With DFT-r2SCAN, we obtain for substitutional manganese on the arsenic site (MnAs) in tetragonal Cu3AsS4 [I-42m, No. 121] (on 1 of 5 sublattice sites) a DOS near E_F (about ±0.4 eV) of 0.346 states/eV per atom, a spin polarisation near the Fermi level of 19.95 %, a M_tot per cell of 2.269 μ_B and a maximum local spin moment of 3.537 μ_B.